DFT results

intermetallic LiAg4Cu (Amm2, No. 38); HSE06 hybrid DFT (remark: doubtful: the cell and its end members may not have kept one structure); excess enthalpy over a mechanical mixture of Amm2 Ag5Cu and Amm2 Li5Cu -65.04 meV/atom
Li4AgCu (Amm2); DFT-LDA (remark: doubtful: it includes the strain energy of another functional's geometry); excess enthalpy over a mechanical mixture of Amm2 Ag5Cu and Amm2 Li5Cu -112.4 meV/atom
Li3Ag2Cu (Amm2); HISS (remark: doubtful: the cell and its end members may not have kept one structure); excess enthalpy over a mechanical mixture of Amm2 Ag5Cu and Amm2 Li5Cu -122.6 meV/atom